Simulation summary

- InZnAgLa in F$\bar{4}$3m, no. 216: r²SCAN formation enthalpy -0.41 eV atom⁻¹
- Rb3HgGe2Br9 in P-3m1: r2SCAN+rVV10 energy above the convex hull 35 meV atom⁻¹, atomisation energy per atom 2.79 eV atom⁻¹, calculated density 4.46 g cm⁻³, ΔH$_f$ (incl. SOC) -1.140 eV atom⁻¹
- Au$_2$Cs$_8$S$_3$ in Cmmm, no. 65: r2SCAN+rVV10 average Bader charge of Cs 0.74 e, average Bader charge of Au -0.82 e, average Bader charge of S -1.44 e
- Sc$_5$YSe$_6$ in C2/m, no. 12: r²SCAN ⟨V$_{Bader}$⟩(Y) 15.4 Å³, ⟨V$_{Bader}$⟩(Sc) 11.7 Å³, ⟨V$_{Bader}$⟩(Se) 29.6 Å³
- La5NiZn2 in Pbam: r²SCAN hyperbolic window width 0.00 eV, mean imaginary part of the interband dielectric function from 800 to 2500 nm 45
- RuKCs$_2$OF$_5$ in I4mm, no. 107: r2SCAN shifted to the HSE06 gap direct absorption edge (α = 1 μm⁻¹) 3.77 eV, calculated absorption threshold measured from the band-gap energy 0.44 eV, direct absorption edge (α = 10 μm⁻¹) 5.74 eV, direct absorption coefficient at 589 nm 0.00 per μm, photovoltaic efficiency limit of a 0.5 μm film from direct optical transitions 0.3 %
- Cu5Au2Zn4 in C2/m: r²SCAN incompressibility 140 GPa
- TaPdNiTe$_3$ in P2$_1$/m, no. 11: r2SCAN+rVV10 maximum ρλ over the transport axes 262 ×10⁻¹⁶ Ω m²
- Y3BiO7 in P-1: r²SCAN elastic tensor component C$_{11}$ 265 GPa, elastic tensor component C$_{12}$ 106 GPa, elastic tensor component C$_{13}$ 101 GPa, elastic tensor component C$_{22}$ 249 GPa, elastic tensor component C$_{23}$ 95.6 GPa, elastic tensor component C$_{33}$ 246 GPa
- CoThC$_2$ in Amm2, no. 38: r²SCAN elastic tensor component C$_{11}$ 298 GPa, elastic tensor component C$_{12}$ 115 GPa, elastic tensor component C$_{13}$ 104 GPa, elastic tensor component C$_{22}$ 360 GPa, elastic tensor component C$_{23}$ 191 GPa, elastic tensor component C$_{33}$ 314 GPa
- CuCa$_2$Sb$_2$ in Cmc2$_1$, no. 36: r2SCAN+rVV10 absorption cross section per unit volume of a small sphere in water from 400 to 700 nm 7.4 μm²/μm³, absorption cross section per unit volume of a small sphere in water from 700 to 1350 nm 12 μm²/μm³
- Mg$_2$SrH$_6$ in P4/mmm, no. 123: r2SCAN shifted to the HSE06 gap direct absorption edge (α = 1 μm⁻¹) 3.91 eV, calculated absorption threshold measured from the band-gap energy 0.15 eV, direct absorption edge (α = 10 μm⁻¹) 5.83 eV, direct absorption coefficient at 589 nm 0.00 per μm, photovoltaic efficiency limit of a 0.5 μm film from direct optical transitions 0.2 %
- ordered In$_{0.3}$Ga$_{0.7}$ in C2/m, no. 12: r²SCAN volume per atom 21.2 Å3/atom
- Ce$_3$NaGeS$_7$ in P6$_3$, no. 173: HSE calculated electronic band gap 2.89 eV
- yttrium molybdate in C2/c, no. 15: r²SCAN energy spacing of the two uppermost valence bands 0.00 eV
- In$_3$Ag$_2$Y$_2$ in C2/m, no. 12: r²SCAN shear modulus 35.3 GPa, tensile modulus 91.6 GPa, Poisson's ratio 0.30, calculated density 7.47 g cm⁻³, bulk modulus (K) 74.4 GPa, universal anisotropy index A^U 0.41